r2SCAN run on non-crystalline In–Ga–Zn oxide with [In]:[Ga]:[Zn] = 1:2:1, O atom (bonded to 2 In and 2 Ga; 3.71 Å from the defect) at interstitial H (charge -1; as H on metal; nearest metals Zn at 1.6 Å, Zn at 1.8 Å, Zn at 2.9 Å, In at 3.3 Å and Ga at 3.5 Å) (remark: such values missed their lab check; a learned potential made the glass; usually not the lowest form at this charge; includes a lasting rearrangement of the glass) finished: ¹⁷O C_Q = 2.90 MHz, EFG tensor asymmetry = 0.44
LAK on r2SCAN geometries run on amorphous In-Ga-O with In:Ga = 1:5, O atom (bonded to 3 Ga at 1.87 to 1.96 Å), melt-quench model no. 7, without defects (remark: such values missed their lab check; a learned potential made the glass; the sign means little, as η is near 1) finished: ¹⁷O C_Q = 4.26 MHz
HSE06 on r2SCAN geometries run on amorphous In-Zn-O with In:Zn = 1:2, O atom (bonded to 2 In and 2 Zn; 2.70 Å from the defect) at interstitial H (charge -1; as H on metal; nearest metals In at 1.9 Å, In at 2.0 Å, Zn at 2.8 Å, In at 2.9 Å and Zn at 3.1 Å) (remark: such values missed their lab check; a learned potential made the glass; usually not the lowest form at this charge) finished: ¹⁷O C_Q = -2.62 MHz
HSE06 on r2SCAN geometries run on amorphous In-Ga-Zn oxide (In:Ga:Zn = 1:1:2), O atom (bonded to 2 In, 1 Ga and 1 Zn; 2.46 Å from the defect) at an O vacancy (charge 0; the missing O was bonded to 1 In, 1 Ga and 2 Zn; nearest metals Zn at 1.8 Å, In at 1.9 Å, Zn at 1.9 Å, Ga at 2.5 Å and Zn at 3.4 Å) (remark: such values missed their lab check; a learned potential made the glass; the sign means little, as η is near 1) finished: ¹⁷O C_Q = 3.15 MHz
HSE06 on r2SCAN geometries run on amorphous In-Ga-Zn oxide (In:Ga:Zn = 1:4:1), O atom (bonded to 3 Ga; 3.05 Å from the defect) at an O vacancy holding one H (charge -1; as H on metal; the missing O was bonded to 2 Ga; nearest metals Ga at 1.9 Å, Ga at 2.3 Å, Zn at 2.6 Å, Ga at 2.9 Å and Zn at 3.0 Å) (remark: such values missed their lab check; a learned potential made the glass; metals trap two of the electrons, and in HSE06 such forms are almost never as stable as charge +1; the sign means little, as η is near 1) finished: ¹⁷O C_Q = 3.43 MHz
LAK on r2SCAN geometries run on non-crystalline In–Ga–Zn oxide with [In]:[Ga]:[Zn] = 3:1:1, O atom (bonded to 2 In and 1 Zn; 3.50 Å from the defect) at an O vacancy with one H 2.2 Å away (charge -1; as H on metal; the missing O was bonded to 2 In and 1 Zn; the metals nearest to the vacant site are In at 1.6 Å, Zn at 1.7 Å, In at 2.4 Å, Ga at 3.3 Å and In at 3.5 Å) (remark: such values missed their lab check; a learned potential made the glass; it may ionize in a larger cell; metals trap two of the electrons, and in HSE06 such forms are almost never as stable as charge +1) finished: ¹⁷O C_Q = 4.23 MHz
r2SCAN with semicore states run on amorphous Ga-Zn oxide (Ga:Zn = 2:1), O atom (bonded to 2 Ga and 1 Zn at 1.84 to 2.03 Å), defect-free, quenched sample 8 (remark: such values missed their lab check; a learned potential made the glass) finished: ¹⁷O C_Q = 5.42 MHz
r2SCAN run on amorphous In-Zn-O with In:Zn = 1:5, O atom (bonded to 1 In and 3 Zn; 4.00 Å from the defect) at interstitial H (charge -1; as a hydroxyl; nearest metals Zn at 2.3 Å, Zn at 2.5 Å, Zn at 2.5 Å, Zn at 2.5 Å and In at 2.8 Å) (remark: such values missed their lab check; a learned potential made the glass; it may ionize in a larger cell; metals trap two of the electrons, and in HSE06 such forms are almost never as stable as charge +1; includes a lasting rearrangement of the glass) finished: ¹⁷O C_Q = -1.85 MHz, EFG tensor asymmetry = 0.76
HSE06 on r2SCAN geometries run on amorphous In-Zn-O with In:Zn = 2:1, O atom (bonded to 3 In; 3.58 Å from the defect) at an O vacancy (charge +2; the missing O was bonded to 3 In and 1 Zn; nearest metals In at 2.0 Å, Zn at 2.4 Å, In at 2.5 Å, In at 2.6 Å and Zn at 3.2 Å) (remark: such values missed their lab check; a learned potential made the glass) finished: ¹⁷O C_Q = 5.91 MHz
LAK on r2SCAN geometries run on amorphous In-Ga-O with In:Ga = 1:2, O atom (bonded to 1 In and 3 Ga; 2.72 Å from the defect) at an O vacancy holding two H (charge +2; as one H on metal and a hydroxyl; the missing O was bonded to 3 Ga; nearest metals Ga at 1.8 Å, Ga at 2.3 Å, Ga at 2.7 Å, Ga at 3.0 Å and Ga at 3.0 Å) (remark: such values missed their lab check; a learned potential made the glass) finished: ¹⁷O C_Q = 3.49 MHz
HSE06 on r2SCAN geometries run on amorphous In-Ga-O with In:Ga = 2:1, O atom (neighbours Ga at 1.86 Å (which has 3 O), In at 2.06 Å (5 O), In at 2.11 Å (5 O); 2.39 Å from the defect) at an O vacancy (charge 0; the missing O was bonded to 2 In and 1 Ga; nearest metals Ga at 1.6 Å, In at 1.9 Å, In at 2.6 Å, Ga at 3.1 Å and In at 3.6 Å) (remark: such values missed their lab check; a learned potential made the glass) finished: ¹⁷O C_Q = 6.54 MHz, EFG tensor asymmetry = 0.44
r2SCAN with semicore states run on non-crystalline In–Ga–Zn oxide with [In]:[Ga]:[Zn] = 3:2:1, O atom (bonded to 3 In at 2.01 to 2.11 Å), melt-quench model no. 4, without defects (remark: such values missed their lab check; a learned potential made the glass) finished: ¹⁷O C_Q = 4.45 MHz
LAK on r2SCAN geometries run on amorphous In-Ga-O with In:Ga = 3:1, O atom (bonded to 3 In and 1 Ga; 2.92 Å from the defect) at an O vacancy (charge 0; the missing O was bonded to 4 In; nearest metals In at 1.7 Å, In at 2.3 Å, In at 2.6 Å, In at 2.7 Å and Ga at 2.9 Å) (remark: such values missed their lab check; a learned potential made the glass; it may ionize in a larger cell) finished: ¹⁷O C_Q = 2.50 MHz
HSE06 on r2SCAN geometries run on amorphous Ga-Zn oxide (Ga:Zn = 1:1), O atom (bonded to 1 Ga and 2 Zn; 3.44 Å from the defect) at interstitial H (charge -1; as H on metal; nearest metals Zn at 1.6 Å, Zn at 1.6 Å, Ga at 2.7 Å, Ga at 3.0 Å and Ga at 3.4 Å) (remark: such values missed their lab check; a learned potential made the glass; usually not the lowest form at this charge; includes a lasting rearrangement of the glass) finished: ¹⁷O C_Q = 5.43 MHz
r2SCAN with semicore states run on amorphous Ga-Zn oxide (Ga:Zn = 5:1), O atom (bonded to 2 Ga and 1 Zn at 1.84 to 1.92 Å), defect-free, quenched sample 4 (remark: such values missed their lab check; a learned potential made the glass) finished: ¹⁷O C_Q = 5.81 MHz
HSE06 on r2SCAN geometries run on non-crystalline In–Ga–Zn oxide with [In]:[Ga]:[Zn] = 2:1:1, O atom (bonded to 1 In, 2 Ga and 1 Zn; 2.78 Å from the defect) at an O vacancy (charge +2; the missing O was bonded to 2 In and 1 Ga; nearest metals In at 2.0 Å, In at 2.3 Å, Ga at 2.5 Å, In at 3.1 Å and In at 3.4 Å) (remark: such values missed their lab check; a learned potential made the glass; includes a lasting rearrangement of the glass) finished: ¹⁷O C_Q = 2.69 MHz
r2SCAN run on non-crystalline In–Ga–Zn oxide with [In]:[Ga]:[Zn] = 2:1:3, O atom (bonded to 2 In, 1 Ga and 1 Zn; 3.32 Å from the defect) at interstitial H (charge +1; as a hydroxyl; nearest metals In at 2.7 Å, In at 2.8 Å, Zn at 2.8 Å, Zn at 2.8 Å and Ga at 3.1 Å) (remark: such values missed their lab check; a learned potential made the glass; includes a lasting rearrangement of the glass) finished: ¹⁷O C_Q = -2.08 MHz, EFG tensor asymmetry = 0.39
r2SCAN run on amorphous In-Zn oxide (In:Zn = 5:1), O atom (bonded to 3 In and 1 Zn; 2.60 Å from the defect) at an O vacancy with one H 2.8 Å away (charge -1; as H on metal; the missing O was bonded to 2 In and 1 Zn; the metals nearest to the vacant site are In at 1.8 Å, Zn at 1.9 Å, In at 2.5 Å, Zn at 2.7 Å and In at 3.6 Å) (remark: such values missed their lab check; a learned potential made the glass; it may ionize in a larger cell; metals trap two of the electrons, and in HSE06 such forms are almost never as stable as charge +1) finished: ¹⁷O C_Q = -1.22 MHz, EFG tensor asymmetry = 0.33
r2SCAN run on non-crystalline In–Ga–Zn oxide with [In]:[Ga]:[Zn] = 2:3:1, O atom (bonded to 1 In and 2 Ga; 3.29 Å from the defect) at interstitial H (charge +1; as a hydroxyl; nearest metals Ga at 2.3 Å, Ga at 2.6 Å, In at 2.6 Å, In at 3.0 Å and Ga at 3.0 Å) (remark: such values missed their lab check; a learned potential made the glass) finished: ¹⁷O C_Q = 5.48 MHz, EFG tensor asymmetry = 0.28
HSE06 on r2SCAN geometries run on non-crystalline InGaZnO₄ formed by cooling at 270 kelvin per picosecond, O atom (bonded to 2 In and 1 Zn; 3.49 Å from the defect) at an O vacancy with one H 3.5 Å away (charge -1; as H on metal; the missing O was bonded to 1 In and 3 Zn; the metals nearest to the vacant site are In at 1.6 Å, In at 1.8 Å, Zn at 2.0 Å, Zn at 3.6 Å and In at 3.9 Å) (remark: such values missed their lab check; a learned potential made the glass; metals trap two of the electrons, and in HSE06 such forms are almost never as stable as charge +1; includes a lasting rearrangement of the glass) finished: ¹⁷O C_Q = 5.68 MHz
LAK on r2SCAN geometries run on amorphous In-Ga-O with In:Ga = 1:1, O atom (bonded to 2 In and 1 Ga; 3.20 Å from the defect) at an O vacancy (charge 0; the missing O was bonded to 3 In and 1 Ga; nearest metals In at 1.6 Å, In at 2.0 Å, Ga at 2.4 Å, In at 2.4 Å and In at 3.7 Å) (remark: such values missed their lab check; a learned potential made the glass) finished: ¹⁷O C_Q = 4.09 MHz
r2SCAN run on amorphous In₂O₃ (a-In₂O₃), O atom (bonded to 3 In; 3.08 Å from the defect) at an O vacancy holding one H (charge +1; as H on metal; the missing O was bonded to 4 In; nearest metals In at 2.3 Å, In at 2.4 Å, In at 2.5 Å, In at 2.6 Å and In at 3.5 Å) (remark: such values missed their lab check; a learned potential made the glass) finished: ¹⁷O C_Q = 5.66 MHz, EFG tensor asymmetry = 0.49
HSE06 on r2SCAN geometries run on amorphous Ga-Zn-O with Ga:Zn = 1:5, O atom (bonded to 1 Ga and 2 Zn; 3.10 Å from the defect) at an O vacancy holding two H (charge 0; as two H on metals; the missing O was bonded to 1 Ga and 3 Zn; nearest metals Ga at 1.8 Å, Zn at 2.0 Å, Zn at 2.7 Å, Zn at 2.8 Å and Zn at 3.1 Å) (remark: such values missed their lab check; a learned potential made the glass) finished: ¹⁷O C_Q = 3.73 MHz
r2SCAN run on amorphous In-Zn-O with In:Zn = 1:3, O atom (neighbours Zn at 1.95 Å (which has 5 O), Zn at 2.00 Å (4 O), In at 2.11 Å (5 O), In at 2.28 Å (5 O); 3.44 Å from the defect) at an O vacancy holding one H (charge -1; as H on metal; the missing O was bonded to 1 In and 3 Zn; nearest metals Zn at 1.9 Å, Zn at 2.0 Å, Zn at 2.1 Å, In at 2.2 Å and Zn at 3.1 Å) (remark: such values missed their lab check; a learned potential made the glass; it may ionize in a larger cell; metals trap two of the electrons, and in HSE06 such forms are almost never as stable as charge +1) finished: ¹⁷O C_Q = 1.88 MHz, EFG tensor asymmetry = 0.28
LAK on r2SCAN geometries run on non-crystalline In–Ga–Zn oxide with [In]:[Ga]:[Zn] = 1:1:4, O atom (bonded to 4 Zn; 2.58 Å from the defect) at an O vacancy with one H 3.4 Å away (charge -1; as H on metal; the missing O was bonded to 1 Ga and 2 Zn; the metals nearest to the vacant site are Zn at 1.6 Å, Zn at 1.7 Å, Zn at 2.1 Å, Zn at 2.2 Å and Zn at 3.3 Å) (remark: such values missed their lab check; a learned potential made the glass; it may ionize in a larger cell; metals trap two of the electrons, and in HSE06 such forms are almost never as stable as charge +1; includes a lasting rearrangement of the glass) finished: ¹⁷O C_Q = -2.49 MHz
r2SCAN run on amorphous Ga2O3, O atom (bonded to 3 Ga; 3.08 Å from the defect) (the lower in coupling of 2 such) at an O vacancy holding one H (charge +1; as H on metal; the missing O was bonded to 3 Ga; nearest metals Ga at 1.6 Å, Ga at 2.8 Å, Ga at 3.0 Å, Ga at 3.1 Å and Ga at 3.3 Å) (remark: such values missed their lab check; a learned potential made the glass) finished: ¹⁷O C_Q = 5.33 MHz, EFG tensor asymmetry = 0.54